First-principles data

Task: estimate the DD-PBE0 result for a peroxo species hosting self-trapped holes (charge state +2) in amorphous InGaZnO4 from a 270 K/ps quench (on atoms at most a few Å from an O site at the VB maximum, starting bond distances to Ga/Zn/In = 1.86/1.93/2.09 Å) (remark: a learned potential made the glass; not checked against measurements, and a related check on crystals missed; one site in one model).
Answer: E_c − ε(2+/0) 2.26 eV and ε(2+/0) − E_v 1.35 eV